First-principles data

DFT (r2SCAN) gives NbSnTi (P6₃/mmc, no. 194) a ρ of 7.59 g/cm^3, a cohesive energy of 4.93 eV per atom and a total density of states (TDOS) at E_F of 0.60 per eV per atom.